{"compound": "HfCoNiSi2", "space_group": "I-4m2, tetragonal", "method": "LDA (VWN)", "average DOS within approximately ±0.2 eV of the Fermi level [states/eV per atom]": 0.769, "spin polarization near the Fermi level [%]": 0.18, "highest spin moment of any atom [μB]": 0.207}
{"compound": "MoPt2-type VPt2", "method": "r2SCAN+SOC", "average DOS within approximately ±0.2 eV of the Fermi level [states/eV per atom]": 0.664, "⟨vF⟩ [10⁵ m/s]": 4.645}